crystal; symmetry; system; method; remark; defect formation energy [eV]
orthorhombic AuBeSb; Cmc2_1; neutral Be on the Au site, 24-atom cell, from the pure elements; MS2; doubtful: it includes the strain energy of another functional's geometry; 1.4